DFT results

[LAK on r²SCAN geometries] amorphous InGaZnO4 of low density (5.53 g/cm³), In atom (with a share of the trapped electrons; neighbours O at 2.14, 2.14, 2.31 and 2.58 Å; H at 2.31 Å; nearest metal Zn at 2.60 Å; 2.27 Å from the defect) at an O vacancy holding one H (charge -1; as H on metal; the missing O was bonded to 1 In and 2 Ga; nearest metals Ga at 1.6 Å, In at 2.3 Å, Ga at 2.6 Å, Zn at 3.5 Å and Ga at 3.5 Å) (remark: such values missed their lab check, which had only other elements; a learned potential made the glass; metals trap two of the electrons, and in HSE06 such forms are almost never as stable as charge +1; includes a lasting rearrangement of the glass): ¹¹⁵In quadrupolar coupling constant C_Q = -384 MHz, quadrupolar asymmetry parameter ηQ = 0.81
[transition-state theory on optB88-vdW//r²SCAN+rVV10] SiOCH, modeled as methylated amorphous SiO2 with 2.8 Si-CH3 and 1.4 OH per nm², H2 adsorbed on a full inhibitor layer of acetic acid (bound by AcOH + OH* → C2H3O2* + H2O; 0.7 per nm²), 1.45 nm² supercell (remark: r2SCAN+rVV10 missed its lab check on layers' densities and losses; one patch of a glass that a learned potential made; the slab may have a lower form): Arrhenius desorption activation energy of the intact molecule at 250 °C = 0.02 eV, decadic logarithm of the molecular desorption rate constant in s⁻¹ at 150 °C = 12.2, decadic logarithm of the molecular desorption rate constant in s⁻¹ at 250 °C = 12.3, decadic logarithm of the molecular desorption rate constant in s⁻¹ at 350 °C = 12.3, decadic logarithm of the molecular desorption rate constant in s⁻¹ at 450 °C = 12.3